Calculated properties

SiHOC(CH3)(CHC(CH3)(O)) on an IrSi(011) surface with an outermost Si layer (Miller indices for b < a < c) by rev-vdW-DF2 => net atoms-in-molecules (AIM) charge of the adsorbate -0.57 e, ΔΦ_ads at an area of 1.57 nm² per adsorbate -0.12 eV, upper end of the adsorbate's harmonic vibrational spectrum 3063 1/cm
the reaction RuCl* + H* → Ru* + HCl* on Ru/Si-terminated CsCl-type RuSi(110) by optB88-vdW//rev-vdW-DF2 (remark: the same calculation in rev-vdW-DF2 missed its lab check; the top lies below the separated reactants or products) => reaction barrier referenced to the separately adsorbed reactants 1.54 eV
quartz (SiO2) [P3_221], N_{O}–Hf_{Si}, charge +2, C1 symmetry, local vibrational mode: the only one, mainly a stretch of O-N by PBEsol at r2SCAN's lattice (remark: its lab check passed, but had no case like this; may lie within the host's longitudinal optical band) => wave number within the harmonic approximation 1297 1/cm
tetragonal (P42/nmc) ZrO2 with Gd on 12.5% of the cation sites, Ti on 6.25% of the cation sites and compensating vacancies on 3.12% of the O sites, stress-free, one quasi-random Zr26Gd4Ti2O62 cell by r2SCAN+rVV10 (remark: the tetragonal cell is distorted, and is tetragonal only on average; the cell is held, and may deform if free) => effective polar phonon frequency ω_eff 248 1/cm
hexagonal Re [P6_3/mmc], Ni_{Re} center by RPBE on r2SCAN geometries (remark: not checked against measurements) => impurity formation energy of Ni with μ_Ni = E_bulk(Ni) 0.01 eV
gas-phase reaction In(vinyl)Cl2 → InCl2 + vinyl by a collision-limit estimate on PBE0-D3(BJ) (remark: not checked against measurements) => log10(k∞,max/s⁻¹) at 200 °C -11.8, log10(k∞,max/s⁻¹) at 300 °C -6.4, log10(k∞,max/s⁻¹) at 400 °C -2.7
clean Ru(0001) surface, reaction [C3H7O]* + HfCl4 → Cl* + [C3H7O]HfCl3* at a full inhibitor layer of isopropanol (bound by iPrOH → C3H7O* + ½ H2; 3.8 per nm²), less one molecule per cell,, 1.57 nm² cell by r2SCAN+rVV10 (remark: not checked against measurements) => reaction energy from the separated reactants to the adsorbed products -3.23 eV
freestanding HfO2 membrane with (111) faces and 5 cation layers, derived from the polar oIII polymorph (Pca2_1), polar axis c, with 5 H2O taken up on each face per 45 Å² cell by r2SCAN+rVV10 (remark: not checked against measurements; some molecules are loosely bound and turn easily; sensitive to the arrangement of H) => electron potential energy in vacuum outside the positive polar surface minus that outside the negative one -3.21 eV, IE shift vs. bare film (from bulk Ev, avg. of both faces) -0.67 eV